1. Hf2N2S (space group P63/mmc): r2SCAN effective mass of electrons 0.44 m_e